crystal & symmetry & system & functional & remark & result \\
\hline
MFM capacitor at V = 0 (film: Pca21 Hf$_{0.5}$Zr$_{0.5}$O$_{2}$ (001), both electrodes: TaC (111) with C termination) & - & 8 cation planes thick, ordered alloy, rock-salt TaC strained to fit the film, single domain, polarization counted from cubic fluorite & LDA on r²SCAN+rVV10 geometries & not checked against measurements; an electrode reconstructed; an interface reacted & out-of-plane electric field in the film (negative if it opposes the polarization) 3.1 MV/cm \\
the reaction acac* + O* → CH3C(O)CHC(CH2)O* + OH* on Rh(100) & - & acac: acetylacetonate & r²SCAN+rVV10//rev-vdW-DF2 & not checked against measurements & reaction energy (each species adsorbed separately) -0.58 eV \\
antipolar orthorhombic (Pbca) ZrO2 with Al on 12.5% of the cation sites and compensating vacancies on 3.12% of the O sites, with the dopants clustered on neighbouring sites & - & stress-free, Zr28Al4O62 cell & GGA-PBEsol & not checked against measurements & energy relative to the polar Pca21 phase -3.6 meV per formula unit \\
TiN & No. 225 & Bi diffusion via vacancies, on Ti's site, paired with a vacancy of Ti, rich limits set by the pure elements or spontaneous vacancies, ignoring other compounds & optB86b-vdW on r²SCAN geometries & the same calculation in r2SCAN missed its lab check; diffusion in real samples may be far faster & activation energy of diffusion with equilibrium vacancies (Ti-rich) 5.65 eV; activation energy of diffusion with equilibrium vacancies (N-rich) 3.13 eV \\
zinc-blende GaAs & F-43m & Zn on Ga's site next to a vacancy of As, net spin 1 μB at charge -1 and 0 μB at charge -2 & HISS & one charge is never the lowest (negative U); one vibration describes it poorly; such barriers missed their lab check, and real ones can be far lower & classical capture barrier from the configuration-coordinate curves (electron capture at charge -1) 0.06 eV; Marcus capture barrier (electron capture at charge -1) 0.02 eV \\
amorphous gallium zinc oxide with an atomic Ga:Zn ratio of 5:1 & - & Ga atom (bonded to 4 O at 1.83 to 1.85 Å), defect-free, quenched sample 8 & LAK on r²SCAN geometries & such values missed their lab check; a learned potential made the glass & quadrupole coupling C_Q of ⁷¹Ga -18.5 MHz \\
GaN & - & Fe incorporated on the Ga sublattice adjacent to Li incorporated on the Ga sublattice, charge -2, spin 5/2, about Cs symmetry, nucleus: N with 1 Fe at 1.88 Å, 2 Ga at 1.88 Å and 1 Li at 2.08 Å, 1.88 Å from the atom with the most spin & PBEsol on HSE06 geometries & - & isotropic ¹⁴N hyperfine coupling a 4.61 MHz; axial ¹⁴N hyperfine coupling b (A∥ = a + 2b) 0.86 MHz; quadrupole coupling eQVzz/h of ¹⁴N -1.25 MHz; net spin on the atom (in its Voronoi cell) 0.310 electrons \\
Si$_{3}$H$_{8}$(ads) → SiH$_{3}$SiH$_{2}$SiH$_{2}$(ads) + H(ads) over Cl-precovered (7.2 per nm²) Ru/Si-terminated RuSi(110) of the CsCl type & - & 0.97 nm² cell & r²SCAN+rVV10//rev-vdW-DF2 & the same calculation in rev-vdW-DF2 missed its lab check on clean surfaces' barriers; the surface itself rearranges; the layer rearranges into a higher form than its reference, and a lower one may exist; the barrier may be too high, as the path starts above the reactants' lowest state; the saddle has no imaginary mode on a rigid slab; the saddle is mainly another motion than the bond's breaking & reverse activation barrier from the separately adsorbed products 0.25 eV \\
rearranged form of bare monoclinic HfO2(001), then modified (O replaced by 2 F: 2.8 per nm²) & - & recoil ejection of HfF2 from the surface, kick along the outward normal to the group HfF2 as a whole with ligands that it shared with its neighbours, which has 4 Hf-O and 2 F-Hf bonds to the surface and whose Hf lies 1.21 Å below the highest atom, 1.06 nm² cell at 0 K, one trajectory after a recoil of 21.6 eV, the departing fragment being the kicked atoms with any ligands that hung on them, less any that have broken away & r²SCAN molecular dynamics & - & magnetic moment within the departing fragment's atomic spheres (at 13.4 fs) 0.00 μB; magnetic moment within the departing fragment's atomic spheres (at 24.27 fs) 0.00 μB; magnetic moment within the departing fragment's atomic spheres (at 38.31 fs) 0.00 μB; magnetic moment within the departing fragment's atomic spheres (at 55.64 fs) 0.00 μB; magnetic moment within the departing fragment's atomic spheres (at 73.23 fs) 0.00 μB; magnetic moment within the departing fragment's atomic spheres (at 92.89 fs) 0.00 μB \\
gaseous AsOI2 & - & name: diiodooxoarsenic & binary-encounter-Bethe (BEB) theory on G0W0 levels//ωB97X-D3(BJ) & not checked against measurements & total electron-impact ionization cross section at 10 eV 0.0430 Å²; total electron-impact ionization cross section at 12 eV 1.33 Å²; total electron-impact ionization cross section at 15 eV 4.02 Å²; total electron-impact ionization cross section at 20 eV 7.84 Å²; total electron-impact ionization cross section at 30 eV 12.5 Å²; total electron-impact ionization cross section at 50 eV 15.4 Å² \\
HfSiO4 & I41/amd & N on O's site, net spin 0 μB at charge +1 and 1 μB at charge 0 & DD-r²SCAN & one charge is never the lowest (negative U); the same atoms are lower as another defect; the spin is unsure & transition level above valence band (+1/0) 1.83 eV; transition level below conduction band (+1/0) 6.76 eV \\
InGaZnO$_{4}$ quenched into the amorphous state at 3 K ps⁻¹ & - & O atom (bonded to 1 In, 1 Ga and 2 Zn; 3.58 Å from the defect) at interstitial H (charge -1; as H on metal; nearest metals In at 1.8 Å, Zn at 2.5 Å, Ga at 2.9 Å, In at 3.1 Å and Ga at 3.1 Å) & r²SCAN & not checked against measurements; a learned potential made the glass; usually not the lowest form at this charge; includes a lasting rearrangement of the glass; without the cell's charged background, about 0.2 eV higher per unit of positive charge; with the core hole its sign may differ & initial-state O 1s binding-energy shift (relative to its element's mean in the defect-free film) 0.20 eV; initial-state O 1s binding-energy shift (relative to the same atom without the defect) -0.27 eV \\
α-cristobalite SiO2(101) with 4.9 single silanols per nm² & - & reaction O-InMe2* + H → O-InMe* + CH4 (ligand's removal by a hydrogen atom; following O-H* + InMe3 → O-InMe2* + CH4; the grafted In is bonded to one O and one OH of the surface), 1.63 nm² cell & RPBE//r²SCAN+rVV10 & not checked against measurements; a lower path may exist; an electron probably moves, or a bond changes, on adsorption; the surface has already gained unpaired spins & activation barrier (from the adsorbed state) 0.21 eV \\
fluorinated bixbyite Y2O3(111), with 3.1 F per nm² & - & reaction Y* + 3 F* + 2 SiI4(g) → Y vacancy + YFI2(g) + 2 SiFI3(g) at a top Y atom (originally bonded to 3 O and 3 F), 1.94 nm² cell & rev-vdW-DF2//r²SCAN+rVV10 & r2SCAN+rVV10 missed its lab check on which materials etch & overall reaction energy per atom removed 7.18 eV \\
amorphous oxide with a metal composition of In:Ga:Zn = 1:4:1 & - & Ga atom (bonded to 4 O; 3.77 Å from the defect) at an O vacancy holding one H (charge -1; as H on metal; the missing O was bonded to 2 Ga and 1 Zn; nearest metals Zn at 1.6 Å, Ga at 1.7 Å, Ga at 1.9 Å, Ga at 3.2 Å and Ga at 3.2 Å) & HSE06 on r²SCAN geometries & such values missed their lab check; a learned potential made the glass; metals trap two of the electrons, and in HSE06 such forms are almost never as stable as charge +1 & quadrupole coupling C_Q of ⁷¹Ga 19.9 MHz \\
amorphous indium zinc oxide with an atomic In:Zn ratio of 1:3 & - & Zn atom (bonded to 4 O at 1.88 to 2.02 Å), defect-free, quenched sample 5 & r²SCAN with semicore states & such values missed their lab check; a learned potential made the glass & quadrupole coupling C_Q of ⁶⁷Zn 24.5 MHz \\